{"compound": "gaseous IrF3(OH)⁻", "system": "triplet, anion of: trifluoro(hydroxo)iridium", "method": "ωB97X-D3(BJ)", "maximum bond angle θ(F-Ir-O) [degrees]": 177}